Calculated properties

Within r2SCAN meta-GGA, PdSnTe (space group Pca21) is found to have a principal EFG component Vzz at the Te site of -5.81 ×10²¹ V/m² and a quadrupole asymmetry parameter for tellurium of 0.08.

silver jarosite (AgFe3(SO4)2(OH)6) was studied in r2SCAN+U, where its closest H–O contact distance equals 0.98 angstrom, its closest S–O contact distance equals 1.47 angstrom, its closest Fe–O contact distance equals 2.00 angstrom and its closest Ag–O contact distance equals 2.70 angstrom.

Mn2GaC (space group R-3m) was studied in r2SCAN meta-GGA, where its average QTAIM charge of Mn equals 0.82 e, its average QTAIM charge of Ga equals -0.27 e and its average QTAIM charge of C equals -1.37 e.

Within HSE06 hybrid DFT, Nd2Cu2O2SeS (space group P4mm) (remark: 4f levels left out) is found to have a calculated minimum direct energy gap of 2.67 eV.

Within r2SCAN+rVV10, the 121Sb Mössbauer spectrum of BaRh2Sb (space group R-3m) is found to have a chemical isomer shift of antimony with respect to InSb of 2.44 mm/s, an e²qQ for Sb of -3.69 mm/s, a principal EFG component Vzz at the Sb site of 8.41 ×10²¹ V/m² and a quadrupole asymmetry parameter for antimony of 0.00.

Within r2SCAN+U, TlCrMoF6 (space group C2/c) is found to have a conduction-band effective mass of 15.00 mₑ.

Within r2SCAN meta-GGA, Li3CmS3 (space group R-3) is found to have a total magnetic moment of 0.00 μB per formula unit.

Within GW (G0W0 from r2SCAN), NaPO3NH3 (sodium hydrogen phosphoramidate) (space group P63) is found to have a calculated minimum direct energy gap of 8.79 eV, a VBM quasiparticle weight Z of 0.81 and a quasiparticle weight at the conduction band minimum of 0.88.

Within r2SCAN+U, MoP2O7 (space group Pa-3) is found to have a principal EFG component Vzz at the Mo site of 15.9 ×10²¹ V/m², a quadrupole asymmetry parameter for molybdenum of 0.00, a magnitude of e²qQ/h at the Mo site of 8.48 MHz, a max. NQR freq. (Mo) of 2.54 MHz, a principal EFG component Vzz at the P site of 4.99 ×10²¹ V/m² and a quadrupole asymmetry parameter for phosphorus of 0.00.

Ti4Co4Ge7 (space group I4/mmm) was studied in r2SCAN meta-GGA, where its bulk modulus K equals 172 GPa.

EuMgF4 (space group Cmcm) was studied in r2SCAN meta-GGA, where its magnitude of e²qQ/h at the Mg site equals 5.23 MHz and its max. NQR freq. (Mg) equals 1.57 MHz.

Ba6Pd3O (space group Cmc21) was studied in r2SCAN meta-GGA, where its magnetic moment per atom equals 0.08 μ_B/atom.

YSc3C2Te2 (space group P3m1) was studied in r2SCAN meta-GGA, where its interband contribution to ε2 at 3 eV equals 7.8 and its interband contribution to ε2 at 5 eV equals 9.3.

Ta3Pd2 (space group I4/mmm) was studied in r2SCAN meta-GGA, where its Fermi-level density of states g(EF) in the presence of SOC equals 0.66 per eV per atom.

Within r2SCAN meta-GGA, Ti3Pt3Zn2 (space group Immm) is found to have an ωp of 3.49 eV, a root-mean-square Fermi velocity of 4.15 ×10⁵ m/s, a λ × ρ0 of 17.7 ×10⁻¹⁶ Ω m², a minimum unscreened plasma frequency of 2.26 eV, a maximum Drude plasma frequency of 4.00 eV and a best-axis ρλ of 13.6 ×10⁻¹⁶ Ω m².

C16H12ClFO3S (space group P-1) was studied in r2SCAN + spin-orbit coupling, where its spin-orbit-induced spin splitting in the valence band equals 0.00 meV, its α (VB spin splitting) equals 0.00 eV Å, its spin splitting ΔCB equals 0.00 meV and its coefficient α of the linear-in-k spin splitting in the conduction band equals 0.00 eV Å.

Zr2VPd4As4 (space group Pm) was studied in r2SCAN meta-GGA, where its ωp equals 1.23 eV, its root-mean-square Fermi velocity equals 1.64 ×10⁵ m/s, its λ × ρ0 equals 64.0 ×10⁻¹⁶ Ω m², its minimum unscreened plasma frequency equals 0.85 eV, its maximum Drude plasma frequency equals 1.71 eV and its best-axis ρλ equals 36.9 ×10⁻¹⁶ Ω m².

Mn2Al4Si5O18 (space group Cccm) was studied in r2SCAN+U, where its maximum local spin magnetic moment μ_spin within a sphere equals 4.31 Bohr magnetons and its energy of the lowest competing magnetic order relative to the lowest altermagnetic order equals -0.1 meV per magnetic atom.

Within r2SCAN+U, K2MnSn3O8 (space group R3m) is found to have a hole effective mass in the ab plane of 1.9 mₑ.

Within HSE06 hybrid DFT, Y3AlTe6 (space group Cmc21) is found to have a calculated minimum direct energy gap of 1.69 eV, a calculated band gap including spin-orbit coupling of 1.53 eV and a calculated Eg^dir (with SOC) of 1.58 eV.

C14H12Br2O6Zn (space group C2/c) was studied in HSE06 hybrid DFT, where its calculated electronic band gap equals 4.42 eV.

Within r2SCAN meta-GGA, RhPt3Ga (space group Cmcm) is found to have an absorption cross section per unit volume of a small sphere in water from 400 to 700 nm of 12 μm²/μm³ and an absorption cross section per unit volume of a small sphere in water from 700 to 1350 nm of 3.1 μm²/μm³.

Within r2SCAN meta-GGA, La6InSb (space group P4/mmm) is found to have an average QTAIM charge of La of 0.59 e, an average QTAIM charge of In of -1.77 e and an average QTAIM charge of Sb of -1.77 e.

Within r2SCAN+rVV10, Ba3Te2 (space group R-3m) is found to have an interband contribution to ε2 at 3 eV of 3.5 and an interband contribution to ε2 at 5 eV of 5.6.

Within r2SCAN+rVV10, KPI4 (space group C2) is found to have an electron effective mass parallel to the layers of 2.2 mₑ, an electron DOS mass mde of 2.2 mₑ, a conduction band effective density of states Nc at room temperature of 8.2e+19 cm⁻³, an energy distance from the lowest conduction band to the next of 0.07 eV, a hole eff. mass of 1.0 mₑ and an in-plane hole effective mass of 1.2 mₑ.

Within HSE06 hybrid DFT, K3LiPu2Se6 (space group C2/m) is found to have a calculated electronic band gap of 1.26 eV.

Within r2SCAN meta-GGA, Ca3Cu4 (space group Cmcm) is found to have a mean atomic volume of 20.9 Å³/atom.

Within r2SCAN meta-GGA, Ga13Sn3 (space group Amm2) is found to have an ωp of 6.80 eV, a root-mean-square Fermi velocity of 9.69 ×10⁵ m/s, a λ × ρ0 of 11.3 ×10⁻¹⁶ Ω m², a minimum unscreened plasma frequency of 6.50 eV, a maximum Drude plasma frequency of 6.98 eV and a best-axis ρλ of 10.7 ×10⁻¹⁶ Ω m².

Ca5MnO6 (space group C2/m) was studied in r2SCAN+U shifted to the HSE06 gap, where its refractive index in the long-wavelength limit equals 1.86, its electronic contribution to the dielectric constant equals 3.46, its refractive index at a wavelength of 589 nm equals 1.89, its birefringence Δn at long wavelengths equals 0.001, its birefringence at 589 nm equals 0.001 and its Abbe's number equals 40.

Within r2SCAN meta-GGA, SrPt2ZnGa2 (space group P-3m1) is found to have a principal EFG component Vzz at the Sr site of -3.88 ×10²¹ V/m², a quadrupole asymmetry parameter for strontium of 0.00, a magnitude of e²qQ/h at the Sr site of 28.6 MHz, a max. NQR freq. (Sr) of 4.77 MHz, a principal EFG component Vzz at the Zn site of 3.01 ×10²¹ V/m² and a quadrupole asymmetry parameter for zinc of 0.00.

Within r2SCAN meta-GGA, Bi5Rh2O12 (space group C2/m) is found to have a closest Rh–O contact distance of 1.97 angstrom and a closest Bi–O contact distance of 2.33 angstrom.

Within r2SCAN+rVV10, RbSrI2Br (space group P4/mmm) is found to have an in-plane (ab) electron effective mass of 0.39 mₑ and an effective electron mass in the c direction of 0.38 mₑ.